compound  symmetry  case  theory  result
Pt2GeSi  Pmc2_1  -0.8% uniaxial deformation along [100]  GGA-PBEsol  electronic DOS in a window of about ±0.2 eV centered on the Fermi energy 0.233 states/eV per atom; elastic strain energy 0.454 meV atom⁻¹; tension-positive uniaxial stress -1.048 GPa
Li2InPb  Fm-3m  -  PBE+SOC  electronic DOS in a window of about ±0.2 eV centered on the Fermi energy 0.353 states/eV per atom
strontium magnesium osmium oxide (SrMgOsO4)  I4mm  -  GGA-PBEsol  electronic DOS in a window of about ±0.2 eV centered on the Fermi energy 0.368 states/eV per atom
TiPdPt2Si3Ge  Pm  -0.75% uniaxial deformation along [001]  BLYP  electronic DOS in a window of about ±0.2 eV centered on the Fermi energy 0.499 states/eV per atom